Relaxed structures from a DFT study of a neutral Al atom on C's site in clean diamond(001)-2×1

They can include metastable forms and reference structures, such as a clean host or a free molecule. Learned potentials proposed many of the starting structures, and made any amorphous part.

A slab (AlC223H16, net moment 1 μB), relaxed in r2SCAN+rVV10 with the first 48 atoms held:
240
Lattice="10.0618 0 0 0 10.0618 0 0 0 25" pbc="T T F"
H 1.184 0 6
H 3.847 0 6
H 6.215 0 6
H 8.878 0 6
H 1.184 2.515 6
H 3.847 2.515 6
H 6.215 2.515 6
H 8.878 2.515 6
H 1.184 5.031 6
H 3.847 5.031 6
H 6.215 5.031 6
H 8.878 5.031 6
H 1.184 7.546 6
H 3.847 7.546 6
H 6.215 7.546 6
H 8.878 7.546 6
C 0.8 0 7.01
C 4.231 0 7.01
C 5.831 0 7.01
C 9.262 0 7.01
C 0.8 2.515 7.01
C 4.231 2.515 7.01
C 5.831 2.515 7.01
C 9.262 2.515 7.01
C 0.8 5.031 7.01
C 4.231 5.031 7.01
C 5.831 5.031 7.01
C 9.262 5.031 7.01
C 0.8 7.546 7.01
C 4.231 7.546 7.01
C 5.831 7.546 7.01
C 9.262 7.546 7.01
C 1.258 1.258 7.785
C 3.773 1.258 7.785
C 6.289 1.258 7.785
C 8.804 1.258 7.785
C 1.258 3.773 7.785
C 3.773 3.773 7.785
C 6.289 3.773 7.785
C 8.804 3.773 7.785
C 1.258 6.289 7.785
C 3.773 6.289 7.785
C 6.289 6.289 7.785
C 8.804 6.289 7.785
C 1.258 8.804 7.785
C 3.773 8.804 7.785
C 6.289 8.804 7.785
C 8.804 8.804 7.785
C 2.515 1.257 8.624
C 7.546 1.257 8.623
C 2.515 3.773 8.624
C 7.546 3.773 8.623
C 2.515 6.289 8.624
C 7.546 6.29 8.623
C 2.515 8.804 8.624
C 7.546 8.804 8.621
C 0 1.257 8.782
C 5.031 1.257 8.782
C 0 3.773 8.782
C 5.031 3.773 8.782
C 0 6.289 8.782
C 5.031 6.289 8.782
C 0.001 8.804 8.781
C 5.03 8.804 8.781
C 2.515 2.515 9.547
C 7.546 2.514 9.545
C 2.515 5.032 9.547
C 7.546 5.032 9.545
C 2.515 7.548 9.548
C 7.546 7.55 9.544
C 2.515 10.061 9.548
C 7.546 10.058 9.544
C 0 2.515 9.633
C 5.031 2.515 9.633
C 0 5.032 9.633
C 5.031 5.032 9.633
C 0 7.548 9.634
C 5.031 7.548 9.634
C 0 10.06 9.634
C 5.031 10.06 9.634
C 1.269 2.515 10.481
C 3.762 2.515 10.481
C 6.301 2.514 10.479
C 8.791 2.514 10.479
C 1.269 5.032 10.481
C 3.762 5.032 10.481
C 6.301 5.033 10.479
C 8.791 5.033 10.479
C 1.269 7.548 10.483
C 3.761 7.548 10.483
C 6.302 7.549 10.479
C 8.791 7.55 10.479
C 1.269 10.061 10.483
C 3.761 10.061 10.483
C 6.302 10.059 10.479
C 8.791 10.059 10.479
C 1.269 1.255 11.371
C 3.762 1.255 11.371
C 6.305 1.251 11.365
C 8.788 1.251 11.365
C 1.269 3.773 11.369
C 3.762 3.773 11.369
C 6.303 3.773 11.367
C 8.789 3.773 11.367
C 1.269 6.291 11.371
C 3.762 6.291 11.371
C 6.304 6.295 11.365
C 8.788 6.296 11.365
C 1.271 8.804 11.377
C 3.76 8.804 11.377
C 6.301 8.804 11.374
C 8.792 8.804 11.374
C 5.041 1.25 12.25
C 10.052 1.25 12.25
C 2.516 1.258 12.265
C 7.547 1.254 12.26
C 2.515 3.773 12.261
C 5.036 3.773 12.252
C 7.546 3.773 12.262
C 10.056 3.773 12.252
C 2.515 6.288 12.265
C 5.04 6.296 12.25
C 7.546 6.292 12.26
C 10.052 6.297 12.25
C 0.002 8.804 12.268
C 2.515 8.804 12.273
C 5.029 8.804 12.268
C 7.546 8.804 12.266
C 7.546 0 13.149
C 2.516 2.517 13.145
C 5.045 2.496 13.134
C 7.547 2.512 13.145
C 10.048 2.497 13.135
C 2.515 5.029 13.145
C 5.045 5.05 13.135
C 7.546 5.034 13.145
C 10.047 5.051 13.134
C 7.546 7.546 13.149
C 0 0.001 13.163
C 2.516 0.004 13.158
C 5.031 0.001 13.163
C 0 7.546 13.163
C 2.515 7.543 13.158
C 5.03 7.545 13.163
C 6.307 0.001 14.047
C 8.786 0.001 14.046
C 1.243 2.511 14.014
C 3.789 2.51 14.013
C 6.313 2.512 14.041
C 8.78 2.513 14.042
C 1.241 5.036 14.014
C 3.788 5.035 14.015
C 6.312 5.034 14.042
C 8.78 5.034 14.042
C 6.306 7.546 14.046
C 8.786 7.546 14.046
C 1.281 0.004 14.06
C 3.75 0.004 14.06
C 1.281 7.543 14.059
C 3.75 7.542 14.059
C 1.125 3.775 14.82
C 3.906 3.771 14.82
C 6.31 1.26 14.937
C 8.784 1.26 14.936
C 6.334 3.772 14.943
C 8.759 3.773 14.943
C 6.309 6.287 14.937
C 8.783 6.287 14.937
C 6.307 8.804 14.932
C 8.786 8.804 14.932
C 1.273 1.27 14.951
C 3.759 1.269 14.951
C 1.271 6.278 14.951
C 3.758 6.277 14.951
C 1.28 8.804 14.951
C 3.751 8.803 14.951
C 5.033 1.261 15.771
C 10.06 1.262 15.77
C 5.068 3.772 15.752
C 10.025 3.773 15.752
C 5.032 6.285 15.771
C 10.06 6.286 15.771
C 0 8.805 15.763
C 5.031 8.803 15.763
C 7.547 1.258 15.899
C 7.546 3.773 15.895
C 7.546 6.289 15.899
C 2.516 8.804 15.932
C 7.546 8.804 15.89
C 2.516 1.263 15.952
Al 2.515 3.771 15.963
C 2.514 6.284 15.952
C 5.039 0 16.601
C 10.055 0.001 16.601
C 5.037 2.513 16.618
C 10.058 2.513 16.618
C 5.035 5.032 16.614
C 10.056 5.033 16.614
C 5.037 7.545 16.605
C 10.054 7.547 16.604
C 7.547 2.518 16.842
C 7.546 5.028 16.84
C 7.545 7.552 16.829
C 7.547 10.056 16.827
C 2.515 7.557 16.9
C 2.516 10.052 16.897
C 2.513 5.207 17.146
C 2.517 2.342 17.15
C 6.224 7.551 17.641
C 8.866 7.555 17.641
C 6.225 10.054 17.636
C 8.87 10.057 17.635
C 6.219 2.512 17.66
C 8.874 2.515 17.661
C 6.217 5.031 17.656
C 8.875 5.033 17.656
C 1.14 7.549 17.692
C 3.89 7.55 17.692
C 1.139 10.058 17.687
C 3.892 10.06 17.688
C 1.143 2.482 17.776
C 3.886 2.483 17.781
C 1.144 5.061 17.775
C 3.889 5.062 17.768
C 5.789 1.24 18.344
C 9.304 1.242 18.348
C 5.786 6.301 18.346
C 9.306 6.304 18.342
C 5.768 8.804 18.335
C 9.325 8.806 18.334
C 0.621 1.228 18.41
C 4.413 1.23 18.409
C 0.652 3.773 18.421
C 4.378 3.775 18.422
C 5.762 3.773 18.357
C 9.332 3.775 18.356
C 0.617 6.314 18.407
C 4.41 6.314 18.407
C 0.66 8.804 18.357
C 4.371 8.806 18.357

A slab (AlC223H16, net moment 1 μB), relaxed in r2SCAN+rVV10 with the first 48 atoms held:
240
Lattice="10.0618 0 0 0 10.0618 0 0 0 25" pbc="T T F"
H 1.184 0 6
H 3.847 0 6
H 6.215 0 6
H 8.878 0 6
H 1.184 2.515 6
H 3.847 2.515 6
H 6.215 2.515 6
H 8.878 2.515 6
H 1.184 5.031 6
H 3.847 5.031 6
H 6.215 5.031 6
H 8.878 5.031 6
H 1.184 7.546 6
H 3.847 7.546 6
H 6.215 7.546 6
H 8.878 7.546 6
C 0.8 0 7.01
C 4.231 0 7.01
C 5.831 0 7.01
C 9.262 0 7.01
C 0.8 2.515 7.01
C 4.231 2.515 7.01
C 5.831 2.515 7.01
C 9.262 2.515 7.01
C 0.8 5.031 7.01
C 4.231 5.031 7.01
C 5.831 5.031 7.01
C 9.262 5.031 7.01
C 0.8 7.546 7.01
C 4.231 7.546 7.01
C 5.831 7.546 7.01
C 9.262 7.546 7.01
C 1.258 1.258 7.785
C 3.773 1.258 7.785
C 6.289 1.258 7.785
C 8.804 1.258 7.785
C 1.258 3.773 7.785
C 3.773 3.773 7.785
C 6.289 3.773 7.785
C 8.804 3.773 7.785
C 1.258 6.289 7.785
C 3.773 6.289 7.785
C 6.289 6.289 7.785
C 8.804 6.289 7.785
C 1.258 8.804 7.785
C 3.773 8.804 7.785
C 6.289 8.804 7.785
C 8.804 8.804 7.785
C 2.516 1.258 8.624
C 7.546 1.258 8.624
C 2.516 3.773 8.624
C 7.546 3.773 8.624
C 2.516 6.288 8.624
C 7.546 6.288 8.624
C 2.516 8.804 8.623
C 7.546 8.804 8.624
C 0 1.258 8.781
C 5.031 1.258 8.782
C 0 3.773 8.78
C 5.031 3.773 8.782
C 0 6.288 8.78
C 5.031 6.288 8.782
C 0 8.804 8.78
C 5.031 8.804 8.782
C 2.516 0.001 9.546
C 7.546 0.001 9.547
C 2.516 2.517 9.547
C 7.545 2.517 9.548
C 2.517 5.03 9.547
C 7.546 5.03 9.548
C 2.516 7.545 9.546
C 7.546 7.546 9.546
C -0.001 0 9.63
C 5.031 0.001 9.633
C 0 2.517 9.632
C 5.031 2.516 9.635
C 0 5.03 9.632
C 5.031 5.03 9.635
C 0 7.546 9.63
C 5.031 7.545 9.633
C 1.268 0 10.477
C 3.764 0.001 10.481
C 6.299 0.002 10.482
C 8.793 0.001 10.478
C 1.269 2.517 10.479
C 3.764 2.517 10.484
C 6.299 2.517 10.485
C 8.792 2.517 10.48
C 1.269 5.03 10.479
C 3.764 5.029 10.484
C 6.299 5.029 10.485
C 8.792 5.03 10.48
C 1.268 7.545 10.477
C 3.764 7.544 10.482
C 6.299 7.544 10.482
C 8.793 7.546 10.478
C 1.268 1.258 11.364
C 3.761 1.261 11.372
C 6.3 1.262 11.374
C 8.791 1.26 11.367
C 1.271 3.774 11.37
C 3.763 3.773 11.378
C 6.299 3.773 11.379
C 8.79 3.774 11.372
C 1.271 6.288 11.365
C 3.763 6.284 11.373
C 6.301 6.285 11.374
C 8.792 6.288 11.366
C 1.269 8.803 11.363
C 3.761 8.803 11.367
C 6.301 8.804 11.368
C 8.792 8.805 11.366
C 2.511 1.258 12.254
C 5.031 1.265 12.269
C 7.548 1.261 12.259
C 10.061 1.261 12.253
C 0 3.776 12.258
C 2.517 3.773 12.264
C 5.031 3.773 12.278
C 7.544 3.774 12.268
C 0.001 6.29 12.252
C 2.515 6.285 12.257
C 5.033 6.279 12.271
C 7.55 6.286 12.258
C -0.001 8.806 12.254
C 2.513 8.801 12.251
C 5.032 8.802 12.257
C 7.548 8.805 12.256
C 7.549 0.005 13.137
C 10.06 0.006 13.148
C 2.511 2.51 13.14
C 7.545 2.513 13.15
C 2.518 5.034 13.147
C 7.548 5.036 13.15
C 0.002 7.547 13.146
C 2.514 7.541 13.133
C 7.552 7.544 13.134
C 2.508 10.058 13.127
C 5.03 0.002 13.15
C 5.029 2.525 13.183
C 10.06 2.518 13.151
C 0.001 5.037 13.15
C 5.034 5.019 13.186
C 5.034 7.54 13.152
C 1.274 0.002 14.027
C 6.316 0.002 14.032
C 8.784 0.009 14.035
C 1.271 2.518 14.033
C 8.787 2.523 14.039
C 1.275 5.035 14.034
C 8.792 5.039 14.037
C 1.278 7.546 14.029
C 3.75 7.537 14.028
C 6.32 7.542 14.029
C 8.79 7.551 14.029
C 3.739 10.052 14.018
C 3.737 2.518 14.057
C 6.314 2.525 14.072
C 3.75 5.016 14.07
C 6.32 5.02 14.073
C 3.727 1.237 14.913
C 1.27 1.261 14.918
C 6.303 1.257 14.943
C 8.78 1.273 14.929
C 1.254 3.781 14.925
C 8.811 3.785 14.932
C 1.281 6.29 14.922
C 3.755 6.289 14.938
C 6.321 6.292 14.94
C 8.792 6.299 14.922
C 1.277 8.805 14.91
C 3.747 8.792 14.899
C 6.328 8.801 14.901
C 8.792 8.811 14.914
C 3.661 3.76 14.954
C 6.405 3.771 14.968
C 4.988 1.117 15.718
C 10.06 1.265 15.742
C 0.004 3.783 15.741
C 0.006 6.298 15.743
C 0.005 8.81 15.736
C 5.045 8.78 15.7
C 5.043 6.376 15.757
C 2.502 1.256 15.888
C 7.541 1.279 15.917
C 2.457 3.779 15.882
C 7.612 3.795 15.897
C 2.519 6.291 15.898
C 7.562 6.308 15.896
C 2.509 8.8 15.867
C 7.565 8.815 15.874
Al 5.028 3.699 16.238
C 5.06 7.615 16.546
C 5.025 9.95 16.513
C 0.002 0.006 16.574
C 0.011 2.525 16.579
C 0.004 5.042 16.582
C 0.01 7.556 16.577
C 7.556 0.009 16.811
C 2.466 2.535 16.834
C 2.485 5.032 16.846
C 7.58 5.059 16.837
C 2.522 7.555 16.814
C 7.567 7.574 16.825
C 2.505 10.05 16.802
C 4.931 1.929 16.89
C 7.613 2.567 16.882
C 5.013 5.464 16.881
C 1.175 0.002 17.628
C 6.2 0.022 17.553
C 8.897 0.008 17.637
C 1.157 2.524 17.634
C 8.94 2.529 17.635
C 1.161 5.044 17.64
C 8.909 5.049 17.645
C 1.182 7.557 17.636
C 3.887 7.557 17.57
C 6.231 7.592 17.62
C 8.906 7.562 17.635
C 3.853 10.029 17.56
C 6.282 5.096 17.71
C 3.713 2.583 17.764
C 3.759 4.99 17.77
C 6.461 2.669 17.943
C 5.751 1.377 18.049
C 4.259 1.289 18.133
C 4.363 6.26 18.152
C 0.709 1.26 18.317
C 9.378 1.263 18.322
C 0.705 3.786 18.325
C 9.381 3.787 18.328
C 0.708 6.304 18.325
C 9.375 6.307 18.324
C 0.71 8.814 18.32
C 4.339 8.807 18.317
C 9.372 8.815 18.321
C 5.738 8.851 18.311
C 4.256 3.774 18.43
C 5.809 3.813 18.362
C 5.884 6.361 18.445

A slab (AlC223H16, net moment 1 μB), relaxed in r2SCAN+rVV10 with the first 48 atoms held:
240
Lattice="10.0618 0 0 0 10.0618 0 0 0 25" pbc="T T F"
H 1.184 0 6
H 3.847 0 6
H 6.215 0 6
H 8.878 0 6
H 1.184 2.515 6
H 3.847 2.515 6
H 6.215 2.515 6
H 8.878 2.515 6
H 1.184 5.031 6
H 3.847 5.031 6
H 6.215 5.031 6
H 8.878 5.031 6
H 1.184 7.546 6
H 3.847 7.546 6
H 6.215 7.546 6
H 8.878 7.546 6
C 0.8 0 7.01
C 4.231 0 7.01
C 5.831 0 7.01
C 9.262 0 7.01
C 0.8 2.515 7.01
C 4.231 2.515 7.01
C 5.831 2.515 7.01
C 9.262 2.515 7.01
C 0.8 5.031 7.01
C 4.231 5.031 7.01
C 5.831 5.031 7.01
C 9.262 5.031 7.01
C 0.8 7.546 7.01
C 4.231 7.546 7.01
C 5.831 7.546 7.01
C 9.262 7.546 7.01
C 1.258 1.258 7.785
C 3.773 1.258 7.785
C 6.289 1.258 7.785
C 8.804 1.258 7.785
C 1.258 3.773 7.785
C 3.773 3.773 7.785
C 6.289 3.773 7.785
C 8.804 3.773 7.785
C 1.258 6.289 7.785
C 3.773 6.289 7.785
C 6.289 6.289 7.785
C 8.804 6.289 7.785
C 1.258 8.804 7.785
C 3.773 8.804 7.785
C 6.289 8.804 7.785
C 8.804 8.804 7.785
C 2.515 1.257 8.625
C 7.548 1.256 8.623
C 2.515 3.774 8.625
C 7.548 3.774 8.623
C 2.515 6.29 8.625
C 7.548 6.291 8.622
C 2.515 8.804 8.625
C 7.548 8.802 8.622
C 5.031 1.257 8.783
C 10.06 1.256 8.781
C 5.031 3.774 8.783
C 10.06 3.775 8.781
C 5.03 6.289 8.783
C 10.059 6.291 8.78
C 5.03 8.803 8.783
C 10.06 8.802 8.78
C 2.514 2.516 9.547
C 7.548 2.515 9.544
C 2.514 5.034 9.547
C 7.549 5.038 9.541
C 7.546 7.546 9.549
C 2.515 10.06 9.549
C 7.55 10.054 9.542
C 5.033 2.515 9.633
C 10.059 2.515 9.631
C 5.032 5.033 9.633
C 10.056 5.037 9.628
C 2.515 7.547 9.552
C 5.029 7.546 9.638
C 10.06 7.547 9.635
C 5.033 10.059 9.634
C 10.058 10.057 9.63
C 3.762 0 10.486
C 1.264 2.517 10.478
C 3.762 2.516 10.484
C 6.307 2.514 10.475
C 8.794 2.515 10.485
C 1.258 5.042 10.473
C 3.761 5.032 10.485
C 6.311 5.039 10.471
C 8.793 5.035 10.482
C 1.266 7.547 10.487
C 3.761 7.547 10.49
C 6.299 7.546 10.487
C 8.792 7.546 10.486
C 1.262 10.054 10.477
C 6.312 10.051 10.471
C 8.794 10.057 10.482
C 6.32 1.234 11.349
C 1.249 3.796 11.349
C 6.318 3.794 11.348
C 1.254 1.243 11.356
C 3.765 1.259 11.373
C 8.793 1.252 11.373
C 3.762 3.773 11.37
C 8.791 3.777 11.373
C 1.264 6.292 11.376
C 3.758 6.288 11.381
C 6.301 6.289 11.376
C 8.79 6.289 11.377
C 1.266 8.803 11.378
C 3.759 8.805 11.382
C 6.302 8.801 11.376
C 8.791 8.802 11.378
C 5.072 1.246 12.236
C 2.484 3.789 12.243
C 5.069 3.78 12.234
C 7.555 1.249 12.264
C 2.497 1.25 12.253
C 10.057 1.252 12.268
C 7.553 3.776 12.264
C 10.055 3.778 12.266
C 2.509 6.291 12.273
C 5.029 6.287 12.273
C 7.544 6.288 12.27
C 10.058 6.29 12.271
C 2.511 8.805 12.275
C 5.03 8.803 12.273
C 7.545 8.801 12.271
C 10.059 8.802 12.272
C 2.322 2.533 13.024
C 5.209 2.514 13.035
C 7.576 2.511 13.154
C 10.035 2.514 13.171
C 2.501 5.04 13.159
C 5.033 5.029 13.171
C 7.545 5.03 13.154
C 10.055 5.033 13.169
C 2.509 7.548 13.161
C 5.028 7.544 13.171
C 7.543 7.544 13.157
C 10.058 7.545 13.171
C 2.509 10.058 13.167
C 5.034 10.058 13.175
C 7.546 10.056 13.156
C 10.058 10.058 13.171
C 6.352 2.508 14.03
C 1.245 2.517 14.052
Al 3.776 2.503 14.078
C 8.786 2.512 14.053
C 1.268 5.034 14.06
C 6.305 5.029 14.054
C 8.779 5.03 14.056
C 3.741 5.069 14.078
C 1.272 7.546 14.061
C 3.747 7.545 14.064
C 6.305 7.543 14.056
C 8.779 7.544 14.057
C 3.746 10.017 14.088
C 1.273 10.057 14.063
C 6.307 10.055 14.056
C 8.781 10.057 14.057
C 6.308 1.248 14.944
C 8.78 1.252 14.949
C 6.307 3.769 14.939
C 8.778 3.771 14.946
C 6.305 6.285 14.948
C 8.777 6.286 14.948
C 6.307 8.797 14.95
C 8.778 8.8 14.949
C 1.272 1.245 14.959
C 1.264 3.78 14.954
C 1.268 6.29 14.955
C 3.742 6.32 14.951
C 1.272 8.799 14.957
C 3.748 8.773 14.954
C 3.724 1.068 15.106
C 3.71 3.977 15.1
C 5.042 1.214 15.808
C 10.056 1.25 15.773
C 5.036 3.776 15.788
C 10.052 3.773 15.773
C 5.026 6.289 15.772
C 10.052 6.287 15.773
C 5.032 8.793 15.78
C 10.054 8.799 15.774
C 7.54 1.25 15.918
C 7.539 3.768 15.916
C 2.499 6.294 15.937
C 7.539 6.284 15.917
C 2.503 8.792 15.941
C 7.54 8.798 15.919
C 2.499 1.206 15.98
C 2.491 3.809 15.97
C 5.027 2.503 16.618
C 10.055 2.511 16.61
C 5.029 5.04 16.622
C 10.05 5.031 16.614
C 5.027 7.541 16.615
C 10.048 7.543 16.613
C 5.055 10.04 16.642
C 10.053 10.054 16.617
C 2.509 2.508 16.891
C 7.539 2.509 16.858
C 2.479 5.048 16.912
C 7.541 5.025 16.862
C 2.499 7.542 16.882
C 7.538 7.54 16.859
C 2.484 10.036 16.92
C 7.542 10.053 16.868
C 1.156 2.51 17.682
C 3.861 2.505 17.681
C 6.198 2.508 17.669
C 8.881 2.51 17.662
C 1.143 5.039 17.697
C 3.849 5.027 17.688
C 6.214 5.025 17.69
C 8.879 5.027 17.665
C 1.145 7.541 17.685
C 3.854 7.536 17.681
C 6.201 7.535 17.67
C 8.873 7.541 17.663
C 1.147 10.043 17.703
C 3.858 10.043 17.7
C 6.21 10.042 17.699
C 8.88 10.056 17.667
C 5.733 6.278 18.343
C 4.338 1.247 18.368
C 5.734 1.248 18.367
C 0.676 1.251 18.365
C 9.344 1.253 18.352
C 0.674 3.77 18.363
C 4.334 3.767 18.361
C 5.733 3.768 18.357
C 9.344 3.768 18.35
C 0.663 6.289 18.371
C 4.33 6.28 18.36
C 9.332 6.287 18.355
C 0.663 8.793 18.373
C 4.332 8.787 18.374
C 5.735 8.784 18.372
C 9.332 8.795 18.356

A slab (AlC223H16, net moment 1 μB), relaxed in r2SCAN+rVV10 with the first 48 atoms held:
240
Lattice="10.0618 0 0 0 10.0618 0 0 0 25" pbc="T T F"
H 1.184 0 6
H 3.847 0 6
H 6.215 0 6
H 8.878 0 6
H 1.184 2.515 6
H 3.847 2.515 6
H 6.215 2.515 6
H 8.878 2.515 6
H 1.184 5.031 6
H 3.847 5.031 6
H 6.215 5.031 6
H 8.878 5.031 6
H 1.184 7.546 6
H 3.847 7.546 6
H 6.215 7.546 6
H 8.878 7.546 6
C 0.8 0 7.01
C 4.231 0 7.01
C 5.831 0 7.01
C 9.262 0 7.01
C 0.8 2.515 7.01
C 4.231 2.515 7.01
C 5.831 2.515 7.01
C 9.262 2.515 7.01
C 0.8 5.031 7.01
C 4.231 5.031 7.01
C 5.831 5.031 7.01
C 9.262 5.031 7.01
C 0.8 7.546 7.01
C 4.231 7.546 7.01
C 5.831 7.546 7.01
C 9.262 7.546 7.01
C 1.258 1.258 7.785
C 3.773 1.258 7.785
C 6.289 1.258 7.785
C 8.804 1.258 7.785
C 1.258 3.773 7.785
C 3.773 3.773 7.785
C 6.289 3.773 7.785
C 8.804 3.773 7.785
C 1.258 6.289 7.785
C 3.773 6.289 7.785
C 6.289 6.289 7.785
C 8.804 6.289 7.785
C 1.258 8.804 7.785
C 3.773 8.804 7.785
C 6.289 8.804 7.785
C 8.804 8.804 7.785
C 2.5 1.241 8.603
C 7.548 1.258 8.63
C 2.519 3.773 8.622
C 7.546 3.773 8.632
C 2.5 6.305 8.603
C 7.548 6.289 8.63
C 2.514 8.804 8.627
C 7.548 8.804 8.629
C 5.052 1.246 8.772
C 0 1.257 8.786
C 0.002 3.773 8.788
C 5.03 3.774 8.786
C 0 6.289 8.786
C 5.053 6.301 8.772
C 0.001 8.804 8.786
C 5.038 8.804 8.785
C 2.507 2.474 9.523
C 2.508 5.073 9.522
C 7.55 -0.001 9.557
C 0 2.513 9.643
C 5.042 2.49 9.622
C 7.549 2.515 9.56
C 0 5.033 9.643
C 7.549 5.031 9.56
C 5.042 5.058 9.621
C 0.002 7.547 9.641
C 7.55 7.547 9.557
C 2.515 7.555 9.552
C 5.04 7.553 9.641
C 0.002 10.061 9.641
C 2.515 10.053 9.552
C 5.04 10.055 9.641
C 3.737 2.323 10.368
C 3.739 5.221 10.368
C 1.267 2.504 10.492
C 6.305 2.513 10.504
C 8.797 2.514 10.497
C 1.268 5.041 10.491
C 6.305 5.034 10.503
C 8.797 5.032 10.497
C 1.271 7.549 10.492
C 6.307 7.549 10.496
C 8.798 7.547 10.494
C 3.768 7.578 10.498
C 3.768 10.03 10.498
C 1.27 10.058 10.492
C 6.307 10.059 10.496
C 8.798 10.061 10.494
C 3.764 1.211 11.369
C 1.271 1.253 11.388
C 6.31 1.255 11.391
C 8.797 1.255 11.389
C 1.249 3.772 11.391
Al 3.802 3.774 11.377
C 6.349 3.773 11.414
C 8.802 3.773 11.391
C 1.272 6.292 11.387
C 3.764 6.335 11.368
C 6.31 6.291 11.391
C 8.797 6.29 11.389
C 1.274 8.804 11.388
C 3.768 8.804 11.386
C 6.31 8.804 11.39
C 8.798 8.804 11.388
C 2.516 1.247 12.279
C 0.004 1.253 12.283
C 5.046 1.255 12.283
C 7.556 1.255 12.285
C 7.583 3.773 12.289
C 10.042 3.772 12.287
C 0.004 6.292 12.283
C 2.517 6.298 12.278
C 5.046 6.291 12.283
C 7.557 6.291 12.285
C 0.006 8.804 12.282
C 2.521 8.803 12.281
C 5.041 8.804 12.283
C 7.555 8.804 12.283
C 2.314 3.771 12.429
C 5.22 3.773 12.436
C 5.042 -0.001 13.182
C 0.004 2.509 13.187
C 2.507 2.501 13.19
C 5.085 2.503 13.224
C 7.565 2.509 13.177
C 0.004 5.036 13.186
C 2.509 5.043 13.189
C 5.086 5.042 13.224
C 7.565 5.037 13.177
C 0.007 7.548 13.182
C 2.521 7.547 13.169
C 5.043 7.546 13.182
C 7.556 7.548 13.171
C 0.006 10.059 13.182
C 2.521 10.059 13.169
C 7.556 10.06 13.171
C 3.762 0 14.067
C 1.268 2.497 14.096
C 3.768 2.515 14.079
C 6.342 2.491 14.104
C 8.794 2.51 14.076
C 1.269 5.047 14.096
C 3.769 5.03 14.079
C 8.794 5.035 14.076
C 6.342 5.054 14.104
C 1.284 7.548 14.071
C 3.763 7.545 14.066
C 6.323 7.548 14.073
C 8.793 7.548 14.071
C 1.284 10.058 14.071
C 6.322 10.059 14.073
C 8.793 10.059 14.071
C 1.282 1.247 14.973
C 6.335 1.246 14.98
C 3.764 1.255 14.962
C 8.795 1.252 14.967
C 1.286 3.772 14.97
C 3.764 3.772 14.965
C 6.331 3.773 14.975
C 8.795 3.773 14.964
C 1.283 6.298 14.972
C 3.764 6.29 14.962
C 6.335 6.299 14.98
C 8.795 6.293 14.967
C 1.287 8.803 14.961
C 3.762 8.803 14.958
C 6.322 8.804 14.962
C 8.793 8.803 14.962
C 0.006 1.251 15.79
C 5.044 1.254 15.784
C 0.007 3.772 15.788
C 5.045 3.773 15.785
C 0.006 6.293 15.79
C 5.045 6.291 15.784
C 0.009 8.803 15.783
C 5.041 8.803 15.779
C 7.562 1.249 15.946
C 2.526 1.254 15.935
C 2.526 3.772 15.936
C 7.561 3.773 15.943
C 2.526 6.291 15.935
C 7.562 6.297 15.946
C 2.526 8.803 15.93
C 7.559 8.803 15.937
C 0.009 2.513 16.624
C 5.043 2.514 16.62
C 0.009 5.032 16.624
C 5.043 5.031 16.62
C 0.01 7.549 16.625
C 5.041 7.547 16.62
C 0.01 10.057 16.625
C 5.041 10.06 16.62
C 2.526 2.514 16.877
C 7.561 2.513 16.883
C 2.527 5.031 16.877
C 7.561 5.032 16.883
C 2.527 7.547 16.876
C 7.561 7.549 16.884
C 2.527 10.06 16.876
C 7.561 10.058 16.885
C 1.181 2.514 17.679
C 3.873 2.514 17.678
C 6.211 2.514 17.681
C 8.905 2.514 17.685
C 1.181 5.031 17.679
C 3.873 5.031 17.678
C 6.211 5.031 17.681
C 8.905 5.031 17.685
C 1.182 7.547 17.679
C 3.873 7.547 17.678
C 6.21 7.547 17.681
C 8.905 7.549 17.687
C 1.182 10.06 17.68
C 3.873 10.06 17.678
C 6.21 10.06 17.681
C 8.905 10.058 17.688
C 0.712 1.256 18.363
C 4.342 1.256 18.362
C 5.739 1.256 18.364
C 9.378 1.255 18.368
C 0.713 3.772 18.364
C 4.343 3.773 18.362
C 5.74 3.773 18.364
C 9.376 3.773 18.368
C 0.712 6.289 18.363
C 4.342 6.289 18.362
C 5.74 6.289 18.364
C 9.378 6.29 18.367
C 0.716 8.803 18.367
C 4.341 8.803 18.364
C 5.739 8.803 18.365
C 9.379 8.803 18.37
